Calculations on Sn₄Ni [Ccce, #68] with PET-OMat-S (machine-learned potential) yield a formation energy of -0.1 eV per atom.
Calculations on ordered Sc₀.₅Al₀.₅Zr₂N [P6̄m2, #187] with DFT (PBE) (remark: doubtful: it includes the strain energy of another functional's geometry) yield a formation energy of -1.0 eV per atom.
With DFT (PBEsol), we obtain for ordered ZrAs₀.₂₅P₁.₇₅ [Pm, #6] a formation energy of -1.1 eV per atom.
Calculations on GaIn₂Sb₃ [I4̄m2, #119] with DFT (PBEsol) yield a formation energy of -0.1 eV per atom.
Calculations on a sheet of ordered SnS₁.₇₅Se₀.₂₅ [Pm, #6] (1 layer) with PBE+D3(BJ) yield a formation energy of -0.4 eV per atom.
Calculations on ordered GaSb₀.₂₅As₀.₅P₀.₂₅ [P4̄2m, #111] with LAK yield a formation energy of -0.4 eV per atom.
Calculations on AgCu3O2 [Cmce] with MACE-MPA-0 (machine-learned potential) yield a formation energy of -0.4 eV per atom.
Calculations on ordered InBr₀.₂₅Cl₀.₇₅ [Cm, #8] with revTPSS (remark: doubtful: it includes the strain energy of another functional's geometry) yield a formation energy of -0.7 eV per atom.
With r2SCAN meta-GGA, we obtain for Co₉WTa₂ [R3m, #160] (remark: doubtful: it includes the strain energy of another functional's geometry) a formation energy of 0.0 eV per atom.
With DFT (PBE), we obtain for Y₂TeO₆ [R3̄, #148] (remark: doubtful: it includes the strain energy of another functional's geometry) a formation energy of -2.3 eV per atom.
With PET-OMat-S (machine-learned potential), we obtain for arsenopyrite-type CoSb₂ a formation energy of -0.2 eV per atom. As measured, it has a formation enthalpy of -54 kJ/mol (298 K).
With DFT (PBE), we obtain for LiRuGa2 [Fm-3m] a formation energy of -0.3 eV per atom.
With r2SCAN meta-GGA, we obtain for W₃Ta₂Ge₂Si₈ [Fmm2, #42] a formation energy of -0.2 eV per atom.
With SevenNet-l3i5 (machine-learned potential), we obtain for AgCsO [I4/mmm, #139] a formation energy of -0.8 eV per atom.
Calculations on ScInO3 [R-3] with DFT-LDA (remark: doubtful: it includes the strain energy of another functional's geometry) yield a formation energy of -3.0 eV per atom.
With SevenNet-l3i5 (machine-learned potential), we obtain for ordered Zn₀.₅Cd₀.₅Mn₂S₄ [F4̄3m, #216] a formation energy of -0.6 eV per atom.